According to LDA, CsAlS2 in C2/c (-1.5% uniaxial deformation along [010]) has a computed lowest direct bandgap of 3.217 eV.